Simulation summary

[r2SCAN on HSE06 geometries] monoclinic zirconium oxide, Mg-Hf pair (MgZr–HfZr), charge -1, spin 1/2, about C1 symmetry, nucleus: Zr with 7 O at 2.05 to 2.26 Å, 4.73 Å from the atom with the most spin (remark: this charge is never the stable one; the isotropic part lacks core polarization; in a test radical the isotropic part was over 25% off the all-electron value): ⁹¹Zr anisotropic hyperfine coupling constant b (A∥ = a + 2b) = -0.96 MHz